First-principles data

CH₂C(O)CHNCH₂O(ads) → CH₂C(O)CHNCHO(ads) + H(ads) on the Cu(111) surface was studied in rev-vdW-DF2 (remark: this method missed its lab check), where its activation barrier from the adsorbed reactant equals 0.94 eV.
Within CCSD(T)//ωB97X-D3(BJ), the electron-attachment-induced fragmentation of vapor-phase HfF₃(NH₂) into HfF₂(NH₂)⁻ and neutral F (remark: not checked against measurements) is found to have a thermochemical threshold energy at 0 K of 6.00 eV.
An inhibitor layer of hexafluoroacetylacetone (enol) (bound by Hhfac → C5HO2F6* + ½ H2) on bare (100) face of TiN (simulation cell cross-section 1.78 nm²) was studied in r2SCAN+rVV10 (remark: this method missed its lab check on layers' densities and losses; the full layer is bonded otherwise than a lone molecule), where its saturation coverage (until sites run out or further molecules gain over 2.0 eV less than the first) equals 2.8 molecules per nm².
an isolated pair of neutral Sn and Re atoms (lowest electronic state found, head-on collision, by centre-of-mass energy) was studied in scalar-relativistic LDA (remark: not checked against measurements), where its distance of closest approach (at 300 eV) equals 0.987 Å, its distance of closest approach (at 1000 eV) equals 0.743 Å and its distance of closest approach (at 3000 eV) equals 0.548 Å.
Within DD-r2SCAN, a Cr substitutional on Ga (CrGa) in monoclinic ZnGaInO₄ (space group P2/m, no. 10) (no cation disorder, net spin moment per supercell 1 μB in charge state +2 and 2 μB in charge state +1) (remark: such barriers missed their lab check, and real ones can be far lower) is found to have a classical capture barrier from the configuration-coordinate curves (electron capture at charge +2) of 1.10 eV, a Marcus capture barrier (electron capture at charge +2) of 1.22 eV, a classical capture barrier from the configuration-coordinate curves (hole capture at charge +1) of 0.05 eV and a Marcus capture barrier (hole capture at charge +1) of 0.05 eV.
The reaction O-H* + Hf(NMe2)4 → O-Hf(NMe2)3* + HNMe2 (Hf(NMe2)4 = tetrakis(dimethylamido)hafnium) at a full inhibitor layer of chlorotrimethylsilane (bound by SiMe3Cl + H* → SiC3H9* + HCl; 2.5 per nm²) on a-HfO₂ (6.7 OH/nm²) (simulation cell cross-section 1.19 nm²) was studied in ωB97M-V//r2SCAN+rVV10 (remark: not checked against measurements; a surface atom is drawn up, over an unknown barrier; one patch of a glass that a learned potential made), where its reaction energy (from the separated reactants to the adsorbed products) equals -0.76 eV and its reaction energy (from the separated reactants to the separated products) equals -0.16 eV.
Within transition-state theory on rev-vdW-DF2//r2SCAN+rVV10, the reaction [C4H9S]* + TiCl4 → Cl* + [C4H9S]TiCl3 at a full inhibitor layer of butanethiol (bound by BuSH → C4H9S* + ½ H2; 5.7 per nm²), less one molecule per cell, on clean ruthenium (0001) surface (10 Pa gas pressure, 1.57 nm² cell) (remark: not checked against measurements; each molecule is taken to wait as the bound ion; from a constrained structure, not a true saddle; the adsorbed precursor is ionized, so this holds only at about one per cell; the products lie above the transition state; the top may be a constrained point on the way into the layer; with estimated vibrations) is found to have a log10 of the rate constant of the reaction from the adsorbed state in s⁻¹ (250 °C) of 3.6.
Within RPBE//r2SCAN+rVV10, the reaction N-Hf(NMe2)3* + NH3 → N-Hf(NH2)(NMe2)2* + HNMe2 (co-reactant's ligand exchange; following N-H* + Hf(NMe2)4 → N-Hf(NMe2)3* + HNMe2; the grafted Hf is bonded to one NH and one NH2 of the surface) on beta-Si₃N₄ (0001) surface, 6.0 NH₂/nm² + 6.0 NH/nm² (periodic surface cell, 1.50 nm²) (remark: r2SCAN+rVV10 missed its lab check on barriers) is found to have an activation barrier (from the adsorbed state) of 0.79 eV, a transition-state energy (relative to the separated reactants) of 0.49 eV and a reverse barrier (from the adsorbed products) of 0.35 eV.
Within transition-state theory on r2SCAN+rVV10 (no better than guessing on published processes), the initial uptake of MoCl5 after the inhibitor acetic acid (100 Pa; a layer with a one-molecule gap in each cell wherever it stays) on TiN(111) with a monolayer of O occupying the next N sites and an H:O ratio of 1:3 in that layer, versus amorphous SiO₂ with 4.1 OH per nm² (under 10 Pa of precursor) (remark: this method missed its lab check on sticking probabilities; first steps on ideal surfaces, not a film's selectivity; one patch of a glass that a learned potential made; the slab has a lower form; this approach missed its lab check on selectivity; uptake on oxidised TiN is rough) is found to have a log10 of the uptake rate on oxidised TiN over that on SiO2 (250 °C) of 6.4.
tetragonal-phase (P4mm) BaTiO₃(001) with SrO-terminated SrRuO₃(001) top and bottom contacts shorted together (TiO₂-terminated film of 17 cation planes under -1% biaxial strain, cubic perovskite SrRuO₃ electrodes coherently strained to the film, sharp interfaces, monodomain) was studied in r2SCAN+rVV10 (remark: not checked against measurements), where its lower principal strain of the electrode to fit the film (positive if tensile) equals 0.2 % and its higher principal strain of the electrode to fit the film (positive if tensile) equals 0.2 %.
the gas-phase dissociation Nb(NEt2)3 → Nb(NEt2)2 + NEt2 was studied in ωB97M-V//ωB97X-D3(BJ) (remark: not checked against measurements), where its bond dissociation energy at 0 K equals 3.30 eV.
Within ωB97M-V//ωB97X-D3(BJ), gaseous POBr2 (name: dibromooxophosphorus) (remark: not checked against measurements) is found to have a vertical ionization energy of 9.65 eV, an adiabatic ionization energy of 8.60 eV, a vertical electron affinity of 2.90 eV, an adiabatic electron affinity of 3.83 eV and an anion vertical detachment energy of 4.36 eV.
Within r2SCAN-D4/SMD//B3LYP-D4 with no outer waters, the aqueous conversion of [Hf(C6H5O7)(OH)(H2O)3] (distorted capped trigonal prismatic, singlet, ligand bound by 1 alcohol O and 2 carboxyl O, protonated at carboxyl O) to [Hf(C6H6O7)(OH)2(H2O)] (octahedral, singlet, ligand bound by 1 alcohol OH and 2 carboxyl O, protonated at carboxyl O and coordinated alcohol O) (balanced by liquid water; ligand, in any protonation state: citrate) (remark: not checked against measurements) is found to have a standard Gibbs energy change at 25 °C of 7.3 kJ/mol.
a shorted capacitor of polar (Pca21) Hf0.5Zr0.5O2 (001) between Pd(111) electrodes (8 cation planes thick, ordered alloy, fcc Pd strained to fit the film, abrupt single-domain model, polarization counted from cubic fluorite, planes counted from the interface that the polarization points away from) was studied in r2SCAN+rVV10 (remark: not checked against measurements; the electrode is strained by up to 5.4%), where its mean cation Bader charge in cation plane 7 equals 2.67 e and its mean cation Bader charge in cation plane 8 equals 2.47 e.
An O atom (bonded to 3 Ga; to 4 Ga without the defect; 2.40 Å from the defect) at an O vacancy holding two H (charge +2; as one H on metal and a hydroxyl; the missing O was bonded to 2 Ga and 2 Zn; nearest metals Ga at 1.8 Å, Zn at 2.2 Å, Ga at 2.3 Å, Zn at 2.5 Å and Ga at 3.2 Å) in amorphous Ga-Zn-O with Ga:Zn = 5:1 was studied in r2SCAN meta-GGA (remark: such values missed their lab check; a learned potential made the glass), where its quadrupole coupling C_Q of ¹⁷O equals 5.43 MHz and its field-gradient asymmetry η equals 0.08.
Within ωB97M-V//ωB97X-D3(BJ), the gas-phase reaction WCl5 + Si(CH3)(OSiH3)3 → W(CH3)Cl4 + SiCl(OSiH3)3 (second reactant: a molecular model of a methyl; surface modeled: a low-k organosilicate) is found to have a Eckart tunneling factor at the highest transition state (100 °C) of 1, a Eckart tunneling factor at the highest transition state (200 °C) of 1, a Eckart tunneling factor at the highest transition state (300 °C) of 1 and a Eckart tunneling factor at the highest transition state (400 °C) of 1.
ScRuP (space group P-62m) (r2SCAN structure) was studied in r2SCAN + Boltzmann transport with a constant mean free path (remark: this method missed its lab check; so anisotropic that a polycrystal's value can lie far from the mean), where its apparent carrier density from the size of the mean Hall coefficient at 295 K equals 0.402 ×10²² cm⁻³.
Within rev-vdW-DF2, the reaction Rh(chd)* → Rh(cyclo[CH2CHCHCHCHCH])* + H* on Rh(111) (chd: 1,3-cyclohexadiene) is found to have a C-H distance in the transition state (breaking bond) of 1.18 Å, a magnitude of the transition state's imaginary frequency (rigid slab) of 210 cm-1, a net Bader charge on the adsorbate in the transition state of 0.14 e and a zero-point correction to the forward barrier of -0.11 eV.
Within r2SCAN meta-GGA, the F-43m GaAs host with tellurium incorporated at 3.12% of the arsenic lattice positions (6.9×10²⁰ cm⁻³) (neutral dopants in a periodic supercell, undoped r2SCAN lattice parameters, without SOC) (remark: not checked against measurements) is found to have a Fermi level above the conduction band edge (undoped host with as many electrons in rigid bands) of 0.747 eV and a density of states at the Fermi level (undoped host with as many electrons in rigid bands) of 3.3e+21 per eV per cm³.
the gas-phase dissociative electron attachment e⁻ + InCpMe2 → InMe2 + Cp⁻ was studied in B2GP-PLYP-D3(BJ)//ωB97X-D3(BJ) (remark: not checked against measurements), where its thermochemical threshold energy at 0 K equals 0.86 eV.
interstitial C at the coincidence interface of tetragonal MoSi2(110) with Ru(0001) (one solute atom per 1.24 nm², matched at 7:19 surface cells, rotated by 4.2°, Ru strained by 1.6% and 1.3%) was studied in r2SCAN meta-GGA (remark: this method missed its lab check; an idealized interface, with no sites tried inside the Ru; the conductor would break within itself first), where its Rice-Wang change in the work of separation per solute atom (negative if embrittling) (solute on the MoSi2 fracture surface) equals -0.64 eV and its change in the work of separation per area (solute on the MoSi2 fracture surface) equals -0.08 J/m².
the bcc Mo(110)/C (7.1 atoms/nm²)/bcc Mo(110) interface (lower layer first, close-packed rows parallel) was studied in r2SCAN + Landauer transport (remark: this method missed its lab check on sharp joins of pure metals; an idealized interface), where its specific resistance equals 0.826 fΩ m², its mean electron reflection probability equals 48.9 % and its Landauer conductance per area equals 0.5918 ×10¹⁵ S/m².
A neutral Be atom on Ga's site in H-precovered GaN(0001) (three out of four top-layer atoms carry H, 1.05 nm² simulation cell) was studied in r2SCAN+rVV10 (remark: the polar slab has an unscreened field), where its Bader charge of the Be atom (in the top atomic layer (a covered site)) equals 1.72 e, its Bader charge of the Be atom (in the top atomic layer (a threefold site)) equals 1.73 e, its Bader charge of the Be atom (in the third atomic layer) equals 1.73 e and its Bader charge of the Be atom (in the fifth atomic layer) equals 1.73 e.
An interstitial Al atom (Alᵢ) in diamond cubic Si (space group Fd-3m, no. 227) was studied in DD-RSH-CAM (remark: a charge may not be stable; a lower state may be missing; this method missed its lab check), where its transition level above valence band (+2/+1) equals 0.13 eV and its transition level below conduction band (+2/+1) equals 0.96 eV. Measurements on Si (Fd-3m) find a defect level above the valence band of 0.17 eV (for Al, interstitial Al, tetrahedral site, double donor (+/++), approximate, DLTS and EPR) and a defect level above the valence band of 0.17 eV (for Al, interstitial Al, double donor, second donor level (+/++)).